Calculated properties

GGA-PBEsol run on rhombohedral ScBiSnTe4 (space group No. 160) finished: harmonic average of the effective mass of holes over crystal directions = 0.322 m₀